Compound & Symmetry & Method & Average volume per atom [Å³ per atom] \\
\hline
AlGe & Cmcm & r2SCAN & 20.8 \\